HSE gives C6H24Br2N4O2 (P21/c) a calculated least direct gap of 6.17 eV and a calculated band gap with spin-orbit coupling of 6.01 eV.
GW (G0W0 from r2SCAN) gives NiPdPt2O6 (Cmmm) a calculated least direct gap of 1.71 eV, a calculated band gap with spin-orbit coupling of 1.60 eV, a quasiparticle weight at valence top of 0.72 and a quasiparticle weight at conduction bottom of 0.68.
HSE predicts that Cs4O5Pu (I4, No. 79) has a calculated least direct gap of 3.11 eV.
r2SCAN+rVV10 gives AlSe4SrY (P2_1/m, No. 11) a calculated least direct gap of 1.89 eV.
HSE predicts that W2MoTe2Se4 (P3m1) has a calculated least direct gap of 0.81 eV, a calculated band gap with spin-orbit coupling of 0.49 eV and a calculated least direct gap with spin-orbit coupling of 0.49 eV.
HSE gives HgCoPuO6 (P-31c) a calculated least direct gap of 2.01 eV.
HSE predicts that Ge4LuN7Sr (P6_3mc, No. 186) has a calculated least direct gap of 2.95 eV and a calculated band gap with spin-orbit coupling of 2.95 eV.
HSE gives KLiO4S (Pna2_1, No. 33) a calculated least direct gap of 7.35 eV and a calculated band gap with spin-orbit coupling of 7.35 eV.
r2SCAN+U predicts that ZnNiMnF6 (P-31c) has a calculated least direct gap of 3.48 eV.
r²SCAN predicts that F3HNa4 (Pm-3m, No. 221) has a calculated least direct gap of 6.19 eV.
HSE predicts that Cu2F7Tl3 (I4/mmm, No. 139) has a calculated least direct gap of 3.30 eV.
HSE predicts that AsGa2S4 (P4/nnc, No. 126) has a calculated least direct gap of 2.96 eV and a calculated band gap with spin-orbit coupling of 2.80 eV.
HSE predicts that Cr2MnNi3O24P6 (R3, No. 146) has a calculated least direct gap of 0.25 eV.
HSE gives Cu2S2SeSn (Cmc2_1, No. 36) a calculated least direct gap of 0.60 eV, a calculated band gap with spin-orbit coupling of 0.60 eV and a calculated least direct gap with spin-orbit coupling of 0.60 eV.
HSE gives I4MnSr (C2/m, No. 12) a calculated least direct gap of 3.85 eV and a calculated band gap with spin-orbit coupling of 3.68 eV.
HSE predicts that F6GaK3 (P2_1/c, No. 14) has a calculated least direct gap of 8.57 eV and a calculated band gap with spin-orbit coupling of 8.49 eV.
HSE gives tavorite-type FFeO4S (C2/c, No. 15) a calculated least direct gap of 3.89 eV.
HSE gives AlCsF6Tl2 (R-3m, No. 166) a calculated least direct gap of 5.75 eV, a calculated band gap with spin-orbit coupling of 5.56 eV and a calculated least direct gap with spin-orbit coupling of 5.56 eV.
HSE gives C4H12BrN (P4/nmm, No. 129) a calculated least direct gap of 6.16 eV, a calculated band gap with spin-orbit coupling of 5.99 eV and a calculated least direct gap with spin-orbit coupling of 6.02 eV.
HSE gives K6OS6Si2 (P2_1/c, No. 14) a calculated least direct gap of 4.45 eV and a calculated band gap with spin-orbit coupling of 4.45 eV.
HSE gives Cs2F6ScTl (Fm-3m, No. 225) a calculated least direct gap of 6.60 eV, a calculated band gap with spin-orbit coupling of 5.95 eV and a calculated least direct gap with spin-orbit coupling of 6.02 eV.
HSE predicts that Tl3PaPu3S8 (R-3m) has a calculated least direct gap of 1.81 eV.
r²SCAN gives P3Pt2Sr (P2_1/c, No. 14) a calculated least direct gap of 0.76 eV and a calculated band gap with spin-orbit coupling of 0.28 eV.
HSE gives C17H11Cl2CuN3 (P-1, No. 2) a calculated least direct gap of 3.01 eV.